Calculated properties

Calculations on AlGa3N2AsSb [Pmm2] with PET-MAD-S 1.6 (machine-learned potential) (remark: doubtful: the cell and its end members may not have kept one structure) yield an Al4N2AsSb–Ga4N2AsSb mixing energy (Pmm2 endmembers as reference) of 16.62 meV per atom.
With r²SCAN, we obtain for Ni2CuAl [P4/mmm] a density of 7.705 g cm⁻³, a nearest-neighbor distance averaged over all atoms of 2.478 Å, a unit-cell edge length a of 3.666 Å, a cell length c of 3.333 Å and an average distance from the Ni site to its 12 nearest neighbors of 2.516 Å.
With GGA-PBEsol, we obtain for Hf2N2Te [Immm] an aggregate shear-wave velocity VS of 2.477 km/s and a Debye temperature from elastic constants of 310.7 K.
With DFT-LDA, we obtain for B2PAs [P-4m2] (pressurized to 16 GPa) (remark: without LO-TO splitting) an ω_max(Γ) of 840 1/cm.